TiSiO4 (space group Cmmm) by PBEsol => mean electron mass 0.82 m_e
VS2 (space group P6_3mc) by r2SCAN+D3(BJ) => energy of formation -1.1 eV/atom
LiAlSn2O6 (space group Pmm2) by r²SCAN => volume 12 Å³/atom
UNiGa5 (space group P4/mmm) by PBEsol+SOC (remark: not the ground state; doubtful) => largest spin moment on one atom 0.527 μB
Pb3In2O5Se (space group P4/mmm), on the lattice of Ba3In2O5Se by SCAN0 (remark: doubtful: the k-points may have missed a band edge, or a crossing of bands) => computed band gap 1.6 eV
La4AgPdSn8 (space group Cm) by r²SCAN => density of states within about 0.4 eV of the Fermi level 0.352 states/eV per atom
Ir2NiCu5 (space group C2/m) by PET-OMat-S (machine-learned potential) => lowest optical phonon at the zone centre (negative if imaginary) -77.33 cm⁻¹
C9H5N (space group P-1) by LDA (remark: doubtful) => mean electron mass 2.06 m_e
Y5CoHg4 (space group P4/mmm) by PBEsol => net moment 0.1 μB/atom
Mn2Ni2PdCu (space group I4mm) by PET-OMat-S (machine-learned potential) => energy of formation -0.1 eV/atom
CuCr4AlSe8 (space group F-43m) by mBJ => largest spin moment on one atom 2.849 μB
Pb4CdSe2Te3 (space group I4mm) by PBEsol (remark: doubtful: the gap is so narrow that the bands may be inverted) => hole mass (harmonic mean over directions) 0.278 m_e
HfCr2In (space group P4/mmm) by r²SCAN (remark: not the ground state; doubtful) => density of states within about 0.2 eV of the Fermi level 0.522 states/eV per atom, mean Fermi velocity 2.741 10⁵ m/s, spin polarisation near the Fermi level -85.51 %
TiMnFePt (space group F-43m), +1.5% biaxial strain in the (001) plane by PBEsol => density of states within about 0.2 eV of the Fermi level 0.452 states/eV per atom, mean Fermi velocity 3.055 10⁵ m/s, spin polarisation near the Fermi level 42.79 %, largest spin moment on one atom 3.295 μB, magnetocrystalline anisotropy (positive for an easy axis) -0.056 meV/atom, magnetocrystalline anisotropy per volume (positive for an easy axis) -0.663 MJ/m³
C6H11I3N2O (space group P2_1/c), at 2 GPa by HSE06 => computed smallest direct gap 3.002 eV
YIn2BiTe4 (space group P2/m) by PBEsol (remark: doubtful: differences from other cells or methods may come from unequal k-meshes, smearings or other settings) => bulk modulus 35 GPa